Calculated properties

Sn$_{2}$Ge$_{3}$Si$_{3}$ [P3m1], neutral silicon antisite on the germanium site (next to 4 Sn), vs. pure elements, 32 atoms/cell by LAK (remark: doubtful: it includes the strain energy of another functional's geometry) → E$_{form}$ 0.10 eV
Ge$_{5}$Si [Imm2], (010) slab, 18.2 Å thick hydrogen-passivated film by optB88-vdW (remark: doubtful: it includes the strain energy of another functional's geometry) → surface energy referenced to the bulk and molecular H$_{2}$ 0.376 J/m2
Tl$_{2}$ZnGeSe$_{4}$ [I$\bar{4}$2m], (100) slab, 11.9 Å thick layer by GGA-PBEsol → calculated minimum direct band gap 0.589 eV
W$_{2}$B [I4/mcm], substitutional iron impurity at the tungsten site, doped at 1 in 16, biaxially strained by -2% in the (001) plane by BLYP → electronic density of states near the Fermi level (within about 0.4 eV) 0.553 states/eV per atom, spin polarization near the Fermi level -7.77 %, net magnetic moment of the simulation cell (spin only) 1.208 μB, highest spin moment of any atom 1.248 μB
W$_{2}$PtCuAl$_{8}$ [P4/mmm], neutral platinum antisite on the aluminum site, vs. pure elements, 24 atoms/cell by GGA-PBEsol → E$_{form}$ 0.96 eV
α-cristobalite SiO2 [P41212], (001) surface, 7.0 Å film by GGA-PBEsol → CBM depth below vacuum 4.52 eV [measured: SiO2 (phase not stated): electron affinity 0.9 eV]
LaYHf$_{2}$O$_{7}$ [Imma] by GGA-PBEsol → a 7.464 angstrom, length of lattice vector b 7.465 angstrom, lattice parameter c 10.58 angstrom
BiSb$_{3}$Te$_{6}$ [Cm] by PET-MAD-S 1.6+D3(BJ) (machine-learned potential) → volume 33.4 A^3/atom